Calculated properties

Task: estimate the r2SCAN+rVV10 result for Pbcn W2C(010) on Cmcm VB(111).
Answer: work of separation per unit area 5.23 J/m², smallest cross-interface atomic separation 1.69 Å and contact potential Vc 0.0868 eV

Q: What does r2SCAN+rVV10 with HSE06 band edges give for olivine-type calcium orthogermanate (101) covered by cubic ScAuSn(100)?
A: The valence band offset (ScAuSn relative to Ca2GeO4) is 4.45 eV and the conduction band offset (ScAuSn relative to Ca2GeO4) is -0.845 eV.

Q: What does r2SCAN+rVV10 give for trigonal platinum diselenide (0001) on tetragonal tin dioxide (110), coincidence cell 2?
A: The smallest cross-interface atomic separation is 2.69 Å and the interface dipole Δ is -1.06 eV.

Q: What does r2SCAN+rVV10 give for tetragonal Hf5Te4(110) on cubic titanium nitride (100)?
A: The work of separation per unit area is 1.01 J/m², the smallest cross-interface atomic separation is 2.23 Å and the contact potential Vc is 0.722 eV.

Task: estimate the r2SCAN+rVV10 with HSE06 band edges result for phosphorene monolayer on an osmium(10-10) electrode (remark: the sheet didn't stay whole; this method failed a lab check: a barrier's change between two contacts, against spectra).
Answer: n-type Schottky barrier 0.803 eV and p-type Schottky barrier 0.715 eV

Task: estimate the r2SCAN+rVV10 with HSE06 band edges result for a hexagonal rhenium(0001)/rhombohedral AgScO2(0001) stack (remark: this method failed a lab check: a barrier's change between two metals on one substrate).
Answer: n-type Schottky barrier 2.92 eV and p-type Schottky barrier 0.604 eV

Q: What does r2SCAN+rVV10 with HSE06 band edges give for a bilayer with PtTeSe on top of PtTeS?
A: The conduction band offset (PtTeSe relative to PtTeS) is 0.570 eV.

Q: What does r2SCAN+rVV10 with HSE06 band edges give for a bilayer with CaFI on top of ZrSSe?
A: The conduction band offset (CaFI relative to ZrSSe) is 3.16 eV.